compound  symmetry  theory  result
Ba2Ca2Ni3C5  C2/m  r2SCAN meta-GGA  ε<sub>2</sub>^inter(3 eV) 6.6; ε<sub>2</sub>^inter(5 eV) 3.8
cubic LiRhIn<sub>2</sub>  Fm-3m, #225  r2SCAN meta-GGA  ε<sub>2</sub>^inter(3 eV) 13; ε<sub>2</sub>^inter(5 eV) 8.5
monoclinic RhPt<sub>2</sub>B  Cm, #8  r2SCAN meta-GGA  ε<sub>2</sub>^inter(0.5 eV) 117; ε<sub>2</sub>^inter(0.75 eV) 66; ε<sub>2</sub>^inter(1 eV) 54; ε<sub>2</sub>^inter(1.25 eV) 38; ε<sub>2</sub>^inter(1.5 eV) 27; ε<sub>2</sub>^inter(2 eV) 19
tetragonal SrAu<sub>4</sub>In<sub>4</sub>  P4<sub>2</sub>/nmc, #137  r2SCAN meta-GGA  ε<sub>2</sub>^inter(3 eV) 8.9; ε<sub>2</sub>^inter(5 eV) 3.7
tetragonal Sr<sub>3</sub>CaMg<sub>2</sub>  P4/mmm, #123  r2SCAN meta-GGA  ε<sub>2</sub>^inter(3 eV) 3.8; ε<sub>2</sub>^inter(5 eV) 1.6
orthorhombic FeCoP<sub>2</sub>  Pmn2<sub>1</sub>, #31  r2SCAN meta-GGA  ε<sub>2</sub>^inter(0.5 eV) 3.0; ε<sub>2</sub>^inter(0.75 eV) 8.0; ε<sub>2</sub>^inter(1 eV) 14; ε<sub>2</sub>^inter(1.25 eV) 19; ε<sub>2</sub>^inter(1.5 eV) 15; ε<sub>2</sub>^inter(2 eV) 22
hexagonal TmRh3B2  P6/mmm  r2SCAN meta-GGA  ε<sub>2</sub>^inter(0.5 eV) 52; ε<sub>2</sub>^inter(0.75 eV) 36; ε<sub>2</sub>^inter(1 eV) 28; ε<sub>2</sub>^inter(1.25 eV) 25; ε<sub>2</sub>^inter(1.5 eV) 24; ε<sub>2</sub>^inter(2 eV) 15
trigonal PbSn<sub>2</sub>Se<sub>3</sub>  P-3m1, #164  r2SCAN+rVV10  ε<sub>2</sub>^inter(3 eV) 24; ε<sub>2</sub>^inter(5 eV) 4.2
Ta2SiC  P63/mmc  r2SCAN meta-GGA  ε<sub>2</sub>^inter(3 eV) 16; ε<sub>2</sub>^inter(5 eV) 10
Mg3Zn2Ga3  Cmcm  r2SCAN meta-GGA  ε<sub>2</sub>^inter(3 eV) 15; ε<sub>2</sub>^inter(5 eV) 2.8
orthorhombic Sc<sub>2</sub>MgZr<sub>4</sub>  Cmmm, #65  r2SCAN meta-GGA  ε<sub>2</sub>^inter(0.5 eV) 78; ε<sub>2</sub>^inter(0.75 eV) 53; ε<sub>2</sub>^inter(1 eV) 45; ε<sub>2</sub>^inter(1.25 eV) 32; ε<sub>2</sub>^inter(1.5 eV) 26; ε<sub>2</sub>^inter(2 eV) 19
orthorhombic Mg<sub>5</sub>Ag<sub>6</sub>Ga  Immm, #71  r2SCAN meta-GGA  ε<sub>2</sub>^inter(3 eV) 6.8; ε<sub>2</sub>^inter(5 eV) 2.1
Sc2ZnIn3  Fmmm  r2SCAN meta-GGA  ε<sub>2</sub>^inter(0.5 eV) 33; ε<sub>2</sub>^inter(0.75 eV) 31; ε<sub>2</sub>^inter(1 eV) 28; ε<sub>2</sub>^inter(1.25 eV) 27; ε<sub>2</sub>^inter(1.5 eV) 25; ε<sub>2</sub>^inter(2 eV) 22
orthorhombic KU<sub>2</sub>Se<sub>6</sub>  Immm, #71  r2SCAN+rVV10  ε<sub>2</sub>^inter(3 eV) 5.7; ε<sub>2</sub>^inter(5 eV) 3.3
tetragonal TlAgHgF<sub>6</sub>  P4<sub>2</sub>nm, #102  r2SCAN meta-GGA  ε<sub>2</sub>^inter(0.5 eV) 0.72; ε<sub>2</sub>^inter(0.75 eV) 0.66; ε<sub>2</sub>^inter(1 eV) 0.62; ε<sub>2</sub>^inter(1.25 eV) 0.61; ε<sub>2</sub>^inter(1.5 eV) 0.63; ε<sub>2</sub>^inter(2 eV) 0.92
tetragonal U<sub>2</sub>RhC<sub>2</sub>  I4/mmm, #139  r2SCAN meta-GGA  ε<sub>2</sub>^inter(0.5 eV) 49; ε<sub>2</sub>^inter(0.75 eV) 45; ε<sub>2</sub>^inter(1 eV) 35; ε<sub>2</sub>^inter(1.25 eV) 31; ε<sub>2</sub>^inter(1.5 eV) 22; ε<sub>2</sub>^inter(2 eV) 20